r²SCAN+rVV10 gives the (010) surface of YCu2Te3 [C2/m] a surface energy σ of 0.42 J m⁻².
DFT (r2SCAN) predicts that an orthorhombic CaPtZn(1 0 1) slab [No. 62] has a work function Φ of 2.86 eV.